According to LAK on r²SCAN geometries, an O atom (bonded to 3 In and 1 Zn; 2.83 Å from the defect) at interstitial H (charge -1; as H on metal; nearest metals In at 1.9 Å, In at 2.3 Å, Ga at 3.2 Å, In at 3.2 Å and In at 3.3 Å) in InGaZnO₄ in a low-density amorphous state at 5.53 g/cm³ (remark: such values missed their lab check; a learned potential made the glass; usually not the lowest form at this charge) has a ¹⁷O C_Q of 1.69 MHz.